Computed values

[r²SCAN] CsTe3I [P-1]: V/N = 48.4 Å^3/atom
[PBEsol+DMFT at 600 K with a fixed double counting] La2Co4Cu5Ag [Pmmm], double counting: fixed, bands: pbesol, kelvin: 600: relative DMFT spectral weight of the magnetic ions at the poorer gap edge (taken as 0 for no gap or a gap set by a wide band) = 0.00 %
[r²SCAN] Mg2CrO4 [Fd-3m]: shear modulus μ = 93 GPa, Young's modulus (Y) = 236 GPa
[r2SCAN+U] In2CrO3 [P-3]: ΔHf = -1.74 eV/atom
[r2SCAN+rVV10] Ag4Se [P2_1/c]: mass density = 9.17 g/cc, formation energy with respect to competing phases = 16 meV per atom, crystal binding energy relative to isolated atoms = 3.13 eV/atom, total DOS at the Fermi energy = 0.15 per eV per atom
[r²SCAN] ScZnPS [P3m1]: ΔHf = -1.31 eV/atom
[r2SCAN+U] MnFe(PO4)2 [Pmc21]: magnetization M = 0.00 Bohr magnetons per atom
[r²SCAN] Sr2FeAuS4 [Pccm]: largest atomic magnetic moment = 3.43 Bohr magnetons, saturation magnetic polarisation Js = 0.00 T, absolute spin polarisation at the Fermi level = 0.00 %, energy gain of the FM state over the most stable alternative spin configuration = -256 meV per magnetic atom
[r²SCAN] BaCuTeF [P4/nmm]: V/N = 23.0 Å^3/atom
[r2SCAN+rVV10] Bi2PN [C2]: calculated energy gap = 0.00 eV
[r²SCAN] Ca3RuInP4 [Cmc2_1]: mass density = 3.78 g/cc, formation energy with respect to competing phases = 77 meV per atom, crystal binding energy relative to isolated atoms = 4.17 eV/atom, total DOS at the Fermi energy = 0.15 per eV per atom
[r²SCAN] HfNbCu2 [Pccm]: calculated energy gap = 0.00 eV
[r²SCAN] InRuO4 [P2_1/c]: spin-spiral energy gain over the lowest collinear state = 0.0 meV per magnetic atom, relative reduction in the energy cost of a spin twist due to competing magnetic couplings = 40 %, angle away from parallel or antiparallel alignment for the spiral's nearest rotating spins = 0.00 deg, turn angle per unit length of the magnetic spiral = 0 ° per nm
[r2SCAN+rVV10] VSe [P63/mmc]: mass density = 5.94 g/cc, formation energy with respect to competing phases = -112 meV per atom, crystal binding energy relative to isolated atoms = 4.88 eV/atom
[HSE] Rb6As2TeSe3S4 [P-1]: magnetization M = 0.00 Bohr magnetons per atom
[G0W0@r2SCAN] B2O3 [R-3c]: minimum direct band gap Eg (G0W0 on r2SCAN) = 8.86 eV, energy of the minimum direct gap above Eg in r²SCAN-based G₀W₀ = 0.18 eV